First-principles data

crystal; space group; method; surface energy γ [J m⁻²]
Fe2TiAl (110) surface; Fm-3m; r2SCAN meta-GGA; 2.16